{"formula": "near-interfacial Au_Si defect with H incorporated in Si4O5N2-on-Si(001)", "case": "located in Si, interface 1 at a distance of 3.4 Å", "xc": "HSE06", "remark": "one site in one model; shallow levels aren't counted", "stable charge with the Fermi level at the VBM of Si [e]": 1, "stable charge with the Fermi level at the CBM of Si [e]": -1}
{"formula": "clean rutile SnO2 (110) surface", "case": "ordered monolayer of the thiol C11H22S (R-SH → RS* + H*, R = undec-10-enyl, H* on a surface anion), 3.11 molecules per square nanometre, with 2 in the computational cell", "xc": "rev-vdW-DF2", "remark": "not checked against measurements; sensitive to the slab's thickness", "reaction energy per molecule (from the uncoated surface and the gas, negative if favourable) [eV]": -2.61, "reaction energy per area (from the uncoated surface and the gas, negative if favourable) [eV/nm²]": -8.1}
{"formula": "elementary step HCHO* → HCO* + H* on Rh(111) precovered with 1.9 cyclopentadienyl groups per nm²", "case": "1.57 nm² of surface per periodic cell", "xc": "rev-vdW-DF2", "remark": "this method missed its lab check on clean surfaces' barriers; the clean surface's cell may differ in width", "energy of the transition state less that on the clean surface, both relative to the gas [eV]": -0.04}
{"formula": "SiC", "sg": "P63mc", "case": "interstitial Na at the double Shockley stacking fault (6,2) on (0001), 4H polytype, Zhdanov numbers counted towards the Si face, charge +1", "xc": "PBEsol on rescaled r2SCAN geometries (VASP)", "remark": "not checked against measurements; the roomier sites of the hexagonal layers at the fault's edges weren't tried; uncertain by about 0.01 eV from the potential step across the fault", "segregation energy (on the lowest site near the fault's middle, negative if bound, from the side of the polar fault on which the guest's energy is lower) [eV]": 1.336}
{"formula": "fourth intermediate in the aqueous cleavage of the Si-Sn bond of SiH2(OH)-SnH3 (a cluster model of SiGeSn) by HF2⁻", "case": "3 further explicit waters, etchant at 1 mol/L, associative path; at this point: with the bond broken and a new group on the center", "xc": "ωB97M-V/SMD//B3LYP-D4", "intrinsic atomic orbital charge on the central Si [e]": 1.46, "intrinsic atomic orbital charge on the leaving Sn [e]": -0.19}
{"formula": "4-atom Mn cluster on α-cristobalite SiO2(101) at 4.9 F nm⁻²", "case": "lowest-lying isomer found, unreacted with the support", "xc": "HSE06+D3(BJ)//r2SCAN+rVV10", "remark": "the same calculation in r2SCAN+rVV10 missed its lab check; rests on an intact structure that is metastable against reacting with the surface; the flat form isn't level", "binding energy per atom against isolated adatoms (positive if bound) [eV]": 0.54, "binding energy per atom against free atoms (positive if bound) [eV]": 0.84, "energy to split into adsorbed clusters of 2 and 2 atoms [eV]": 2.02}
{"formula": "β-Si3N4(10-10) with 4.5 × 10¹⁴ NH2/cm² and 4.5 × 10¹⁴ NH/cm²", "case": "etch step (*N)2Si(OH)2 + H2O(g) → (*N)Si(OH)3 + *NH (H2O breaking the Si-N back bond; once the site has reacted with 1 H2O), computational cell spanning 1.32 nm² in the surface plane", "xc": "transition-state theory on HSE06-D3(BJ)//r2SCAN+rVV10 with a CCSD(T) cluster correction", "remark": "r2SCAN+rVV10 missed its lab check on barriers; a lower path may exist", "log10 of the rate of crossing the barrier in s⁻¹ (from the gas at 1 Torr, per free site, 25 °C)": -29.9, "log10 of the rate of crossing the barrier in s⁻¹ (from the gas at 1 Torr, per free site, 250 °C)": -16.3, "log10 of the rate of crossing the barrier in s⁻¹ (from the gas at 1 Torr, per free site, 600 °C)": -8.9, "log10 of the rate constant of crossing the barrier in s⁻¹ (from the adsorbed state, 25 °C)": -29.0, "log10 of the rate constant of crossing the barrier in s⁻¹ (from the adsorbed state, 250 °C)": -11.5, "log10 of the rate constant of crossing the barrier in s⁻¹ (from the adsorbed state, 600 °C)": -2.2}
{"formula": "gas-phase formation of Ti(CH3)F3 and In(CH3)2F from TiF4 and In(CH3)3 via ligand exchange", "xc": "transition-state theory with Eckart tunneling on r2SCAN-D4//ωB97X-D3(BJ)", "remark": "not checked against measurements; a lower saddle may exist; overstated, as the saddle lies below the reactants", "log10 of the rate constant in cm³ molecule⁻¹ s⁻¹ (100 °C, high-pressure limit)": -18.8, "log10 of the rate constant in cm³ molecule⁻¹ s⁻¹ (200 °C, high-pressure limit)": -16.6, "log10 of the rate constant in cm³ molecule⁻¹ s⁻¹ (300 °C, high-pressure limit)": -15.3, "log10 of the rate constant in cm³ molecule⁻¹ s⁻¹ (400 °C, high-pressure limit)": -14.9}
{"formula": "nitrided 4H-SiC/SiO2 stack with (0001) and (000-1) interfaces", "case": "Si atom (bonded to 4 C at 1.87 to 1.96 Å; 2.5 Å from the defect's centre; 0.7 Å into the 4H-SiC from the interface at the Si face (0001) of 4H-SiC) at interstitial H (charge +1; 1.1 Å into the amorphous SiO2 from the interface at the Si face (0001) of 4H-SiC) in a stack", "xc": "HSE06 ΔSCF", "remark": "atoms' shifts narrowly missed their lab check; one small model of the interface; the frozen core made Si's shifts 12% too large in test molecules", "core-level Si 2p binding-energy shift (relative to the same atom without the defect) [eV]": 0.67}
{"formula": "NiSi2", "sg": "Fm-3m, No. 225", "case": "In dissolved, Δμi ≤ 0 and vacancy E_f ≥ 0 as the only bounds on the rich limits, no limits from other compounds", "xc": "RPBE on r2SCAN geometries", "remark": "not checked against measurements", "equilibrium activation energy of diffusion as an interstitial, from its most stable site (Ni-rich) [eV]": 5.89, "equilibrium activation energy of diffusion as an interstitial, from its most stable site (Si-rich) [eV]": 5.42}
{"formula": "gas-phase ligand exchange VOCl3 + Al(N(CH3)2)3 → VO(N(CH3)2)Cl2 + Al(N(CH3)2)2Cl", "xc": "PW6B95-D3(BJ)//ωB97X-D3(BJ)", "remark": "not checked against measurements; one step's saddle wasn't found in DFT", "transition-state enthalpy at 298 K (relative to the separated reactants, singlet path, step 1 of 2) [kJ/mol]": -51.8}
{"formula": "TaN", "sg": "Fm-3m, No. 225", "case": "(111) face, 17.8 Å slab, cut between atomic planes 1.27 Å apart, with Ta outermost on one side and N on the other, reconstructed in a cell of 3.11 × 5.38 Å, on the side cut with Ta outermost, for the outermost N atom", "xc": "r2SCAN", "remark": "in r2SCAN the structure is unstable, or nearly so, even before it's strained; may depend on the slab's thickness; the slab may have begun to change phase, so it may depend on the thickness; the clean faces are a reconstruction, which may need heat to form; the slab has begun to turn into another phase", "Bader charge [e]": -1.50, "shortest N-Ta distance [Å]": 1.954}
{"formula": "initially bare rutile GeO2(110), after replacing 8.4 O per nm² by S", "case": "reaction O(surface) + 1/2 S2(g) → S(surface) + 1/2 O2(g), 1.07 nm² cell", "xc": "r2SCAN+rVV10", "remark": "not checked against measurements; a rebuilt layer, which a real surface needn't reach; sensitive to the slab's thickness", "mean reaction energy (from zero up to this coverage) [eV]": 1.83}
{"formula": "gaseous PdO(OH)", "case": "name: hydroxooxopalladium", "xc": "binary-encounter-Bethe (BEB) theory on Hartree-Fock orbitals with an ωB97M-V threshold", "remark": "not checked against measurements; its ionization threshold is unsure", "electron-impact ionization rate coefficient (Maxwellian electrons, kT = 2 eV) [m³/s]": 1.2e-16, "electron-impact ionization rate coefficient (Maxwellian electrons, kT = 3 eV) [m³/s]": 1.1e-15, "electron-impact ionization rate coefficient (Maxwellian electrons, kT = 5 eV) [m³/s]": 7.8e-15}
{"formula": "OH-terminated m-ZrO2(-111) (4.5 bridging OH nm⁻²)", "case": "C atom (bonded to 3 C and Hf; one of 2 alike) of intact adsorbed Hf(MeCp)2Me(OMe), adsorption density 0.75 nm⁻²", "xc": "HSE06 ΔSCF on r2SCAN+rVV10 geometries", "remark": "its lab check passed, but had no case like this", "core-level C 1s binding energy (from the vacuum level of the adsorbate-free surface, calibrated to one measured line) [eV]": 289.43}
{"formula": "bond-breaking step that turns adsorbed CHCOH into adsorbed CHCO plus hydrogen adatom on Al/Ru-terminated RuAl(110)", "xc": "rev-vdW-DF2", "remark": "this method missed its lab check", "activation barrier from the adsorbed reactant [eV]": 0.90, "energy of the transition state relative to the gas-phase reactant [eV]": -2.52}
{"formula": "ordered Hf0.5Zr0.5O2", "sg": "Pc, No. 7", "case": "lanthanum substitutional on hafnium, N↑ − N↓ equivalent to 2 μB at q = +1 and 1 μB at q = 0", "xc": "HSE06", "remark": "the same atoms are lower as another defect; from an extrapolated curve; such barriers missed their lab check, and real ones can be far lower", "classical capture barrier from the configuration-coordinate curves (electron capture at charge +1) [eV]": 2.24}
{"formula": "hexagonal GaN", "case": "nitrogen vacancy next to a beryllium substitutional on gallium, charge +2, Cs symmetry, local vibrational mode: the 3rd highest of 5, in a phonon gap", "xc": "HSE06 at r2SCAN's lattice", "remark": "its lab check passed, but had no case like this", "harmonic wavenumber [cm-1]": 472}
{"formula": "Ga-P bond breaking by H3PO4(aq) in GaP modeled as a Ga(OH)2(H2O)-PH2 cluster", "case": "microsolvated with 1 extra explicit H₂O, c(etchant) = 1 mol L⁻¹, new group adds to the metal first", "xc": "ωB97M-V/C-PCM//B3LYP-D4", "remark": "this method missed its lab check; in ωB97M-V/SMD it lies below a neighboring minimum, so is no barrier from that side; includes the metal's uptake of water; the metal may hold too few waters", "Gibbs energy of the third transition state relative to the separated reactants (Ga-P breaks, 25 °C) [kJ/mol]": -40.8}
{"formula": "amorphous gallium-zinc oxide (1:1 Ga:Zn)", "case": "Ga atom (bonded to 5 O; 3.26 Å from the defect) at an O vacancy holding one H (charge -1; as H on metal; the missing O was bonded to 1 Ga and 3 Zn; nearest metals Zn at 1.7 Å, Zn at 1.9 Å, Ga at 2.2 Å, Zn at 2.6 Å and Ga at 3.2 Å)", "xc": "r2SCAN", "remark": "such values missed their lab check; a learned potential made the glass; metals trap two of the electrons", "quadrupole coupling C_Q of ⁷¹Ga [MHz]": -14.2, "field-gradient asymmetry η": 0.57}
{"formula": "CdTe (F-43m) at a substitutional Na doping level of 4.5×10²⁰ cm⁻³ (Cd-site dopant fraction x = 3.12%)", "case": "periodically arranged neutral impurities, cell dimensions from r2SCAN+rVV10 for the undoped crystal, no spin-orbit interaction", "xc": "LAK on r2SCAN geometries", "remark": "not checked against measurements", "dopant scattering potential for holes (rms matrix element times cell volume, between states 0.48 Å⁻¹ apart and 0.18 eV from the band edge) [eV Å³]": 39}
{"formula": "As dangling bond (backed by two Ga and one In) with S in place of the As near the interface of Al2O3 on In0.5Ga0.5As(110)", "case": "0.6 Å from interface 1 into the In0.5Ga0.5As, whose upper (110) face abuts Al2O3", "xc": "TASK", "remark": "one site in one model; one charge is only metastable; the carrier is trapped on other atoms nearby; the same calculation in HSE06 missed its lab check", "transition level above valence band of In0.5Ga0.5As (+1/0) [eV]": -0.32}
{"formula": "CH3O/Ir(211) (methylcyclopentadienyl precoverage 1.6 nm⁻²)", "case": "1.82 nm² of surface per periodic cell", "xc": "rev-vdW-DF2", "net Bader charge on the adsorbate [e]": -0.44, "work function change on adsorption [eV]": -0.10, "highest harmonic wavenumber of the adsorbate [cm-1]": 2991}
{"formula": "amorphous gallium-zinc oxide (5:1 Ga:Zn)", "case": "O atom (bonded to 2 Ga and 1 Zn at 1.82 to 2.05 Å), defect-free quenched configuration #8", "xc": "r2SCAN", "remark": "such values missed their lab check; a learned potential made the glass; the sign means little, as η is near 1", "quadrupole coupling C_Q of ¹⁷O [MHz]": -4.89, "field-gradient asymmetry η": 0.97}
{"formula": "zinc-blende GaAs", "sg": "F-43m", "case": "Zn on Ga's site next to a vacancy of As, net spin 1 μB at charge +1 and 0 μB at charge 0, in a metastable form at charge 0", "xc": "r2SCAN", "remark": "one charge is never the lowest (negative U); one vibration describes it poorly; one charge would lose its carrier to a band; from an extrapolated curve; such barriers missed their lab check, and real ones can be far lower", "Marcus capture barrier (electron capture at charge +1) [eV]": 0.08, "classical capture barrier from the configuration-coordinate curves (hole capture at charge 0) [eV]": 0.24, "Marcus capture barrier (hole capture at charge 0) [eV]": 0.21}
{"formula": "h-BN", "case": "nitrogen on the boron site, N↑ − N↓ equivalent to 1 μB at q = +1 and 0 μB at q = 0", "xc": "HSE06", "transition level above valence band (+1/0) [eV]": 1.99, "transition level below conduction band (+1/0) [eV]": 3.56}
{"formula": "N substituting for O near the a-HfO2/a-InGa3Zn2O8 interface", "case": "a-InGa3Zn2O8 side, 0.6 Å from interface 1, local coordination 1 Ga + 1 Hf + 1 Zn", "xc": "r2SCAN", "remark": "one site in one model; a metastable level in HSE06; the glass itself may hold the carrier; includes a wider rearrangement of the stack; not converged with the cell's size; the same calculation in HSE06 missed its lab check", "transition level above valence band of amorphous InGa3Zn2O8 (+4/+3) [eV]": 1.14}
{"formula": "oxidation by aqueous ClO⁻ of the Si-Si bond at a (100)-like Si(OH)F-Si edge site of the H-terminated Si10 cage model of silicon", "case": "1 M etchant, +3 explicit H2O, multi-step oxidation", "xc": "PBE0-D3(BJ)/SMD//B3LYP-D4", "remark": "this method missed its lab check", "Gibbs energy of the reactant complex relative to the separated reactants (25 °C) [kJ/mol]": 5.1, "Gibbs energy of the intermediate relative to the separated reactants (adduct, 25 °C) [kJ/mol]": 10.3, "Gibbs energy of the second transition state relative to the separated reactants (Si-O forms, Si-Si breaks and O-Cl breaks, 25 °C) [kJ/mol]": 18.0, "Gibbs energy of the product complex relative to the separated reactants (25 °C) [kJ/mol]": -457.5}
{"formula": "zinc-blende Si0.5Ge0.5", "case": "silver substitutional on silicon, an ordered alloy, charge -2, spin 1/2, about C1 symmetry, nucleus: Ge with 3 Si at 2.37 to 2.39 Å and 1 Ag at 2.49 Å, with the most spin", "xc": "PBEsol on HSE06 geometries", "net spin on the atom (in its Voronoi cell) [electrons]": 0.177}
{"formula": "Sn(CH3)4 + HI → Sn(CH3)3I + CH4 (gas-phase protonolysis)", "xc": "CCSD(T)//ωB97X-D3(BJ)", "reaction enthalpy at 298 K [kJ/mol]": -143.5}
{"formula": "aqueous scission of the silicon–germanium bond in SiH3-GeH3 (a molecular model for SiGe) by HF in the presence of H3O⁺", "case": "3 more waters included explicitly, 1 mol dm⁻³ etchant with its components already associated, proceeds directly with no adduct", "xc": "DLPNO-CCSD(T)/CBS//B3LYP-D4 plus ωB97M-V/SMD solvation", "remark": "this method missed its lab check; ωB97M-V's barriers for Ge and SiGe are far above those from measured etch rates", "Gibbs energy barrier at 25 °C (largest rise from the reactants or any minimum reached first) [kJ/mol]": 127.3, "log10 of the Eyring rate per bond in s⁻¹ (25 °C, 1 mol/L of preassociated etchant)": -9.5}
{"formula": "polar orthorhombic (Pca21) ZrO2 with La on 6.25% of the cation sites and Cl on 3.12% of the anion sites", "case": "stress-free, one quasi-random Zr30La2O62Cl2 cell, uniform polarization reversal through the tetragonal structure", "xc": "HSE06 on r2SCAN+rVV10 geometries", "calculated band gap (at the transition state) [eV]": 5.27}